At the MACE-MPA-0 (machine-learned potential) level, PdCoRhV (#47) shows a lowest optical phonon at the zone centre (negative if imaginary) of 92.73 cm⁻¹. At the GFN1-xTB (tight binding) level, CuNb8 (#139) shows a lowest optical phonon at the zone centre (negative if imaginary) of 55.83 cm⁻¹. According to MACE-MPA-0 (machine-learned potential), HfCSi2O8 (#143) has a lowest optical phonon at the zone centre (negative if imaginary) of -120.0 cm⁻¹. At the MACE-MPA-0 (machine-learned potential) level, Pd4Ta (#87) shows a lowest optical phonon at the zone centre (negative if imaginary) of 99.00 cm⁻¹. At the HSE06 level, TiZnMg2 (P4/mmm) shows a lowest optical phonon at the zone centre (negative if imaginary) of 152.9 cm⁻¹. According to rev-vdW-DF2, AsCl3 (#148) (at 6 GPa) has a lowest optical phonon at the zone centre (negative if imaginary) of 66.85 cm⁻¹. According to PET-MAD-S 1.6 (machine-learned potential), WV4C4O (#166) has a lowest optical phonon at the zone centre (negative if imaginary) of 74.12 cm⁻¹. According to rVV10, C28H14Cl2N4 (P-1) (+1.5% biaxial strain in the (001) plane) has a lowest optical phonon at the zone centre (negative if imaginary) of 49.92 cm⁻¹.